DFT results

Compound  Space group  Case  Functional  Result  lab value
GeO8Ti3  R3m  under biaxial strain of +1.2% in the (0001) plane  LDA  mean electron mass 1.21 electron masses  -
ordered Cd0.75Zn0.25Se0.5Te0.5  P3m1  [0001] axis strained uniaxially by -3%  PBE  lattice constant a 4.491 Å; lattice constant c 14.20 Å; density 5.463 g/cm³; mean distance to the nearest neighbour 2.664 Å; shortest distance from Zn to its first shell of neighbours 2.458 Å; longest distance from Zn to its first shell of neighbours 2.659 Å  -
ordered Mg0.5Zn0.5O  Cm  [100] axis strained uniaxially by -1.5%  LDA  volume 11.6 Å³ per atom  -
α-germanium  -  -  GFN1-xTB (tight binding)  Vickers hardness (empirical estimate) 4.893 GPa; longitudinal speed of sound in a polycrystal 4.770 km/s; transverse speed of sound in a polycrystal 2.560 km/s; elastic Debye temperature 293.4 K  microindentation hardness = 800 kgf/mm², or 7.85 GPa (single crystal), longitudinal speed of sound = 5.41 km/s, transverse speed of sound = 3.26 km/s, Debye temperature = 375 K (0 K, from elastic constants)
AgCu4As3S4  Pm  at 8 GPa  PBE+D3(BJ)  density of states within about 0.4 eV of the Fermi level 0.257 states/eV per atom  -
ScGa3C3 (scandium gallium carbide)  P6_3/mmc  -  PBE  lowest optical phonon at the zone centre (negative if imaginary) 73.31 cm⁻¹  -
cotunnite HfO2  Pnma  at 3 GPa  PBE  lattice constant a 5.539 Å; lattice constant b 3.312 Å; lattice constant c 6.474 Å; density 11.77 g/cm³; mean distance to the nearest neighbour 2.139 Å; shortest distance from O to its first shell of neighbours 2.129 Å  HfO2 (phase not stated) at ambient pressure: density = 10.108 g/cm³ (X-ray diffraction)
AsBiSe2Te  R3m  constrained to the BiSbSe2Te lattice  PBE  theoretical band gap 0.33 eV  -